First-principles data

Co5Zr (space group F-43m) by SevenNet-l3i5 (machine-learned potential) => incompressibility 189 GPa
Mg2Ga2O5 (space group P63/mmc) by MACE-MPA-0 (machine-learned potential) => incompressibility 149 GPa
MnNi2 (space group Cmcm) by MACE-MPA-0 (machine-learned potential) (remark: not the ground state) => incompressibility 141 GPa
Sn2SrTe3 (space group P-3m1) by rVV10+SOC => incompressibility 38 GPa